## SnTa₈ (P3̄m1, No. 164)
r²SCAN results
ΔH_f: 0.00 eV/atom

## C14H6N6Se (P-1)
rev-vdW-DF2 results
ΔH_f: 0.16 eV/atom

## Sn₂ZnCa (Cmcm, No. 63)
r²SCAN results
ΔH_f: -0.28 eV/atom

## GaSe (Iba2, No. 45)
vdW-DF-cx results
ΔH_f: -0.45 eV/atom
observed: GaSe (phase not stated): formation enthalpy -146.4 kJ/mol, or -0.7587 eV/atom (298 K)

## ordered Zr₀.₇₅Ti₀.₂₅B₂ (P6/mmm, No. 191)
r²SCAN results
ΔH_f: -1.06 eV/atom

## HgS2 (P-421m)
r2SCAN+rVV10 results
ΔH_f: -0.06 eV/atom

## NbIn₂Zn₂N₅ (Cmc2₁, No. 36)
r²SCAN results
ΔH_f: -0.17 eV/atom

## GaCl2F (P-1)
r2SCAN+rVV10 results
ΔH_f: -1.88 eV/atom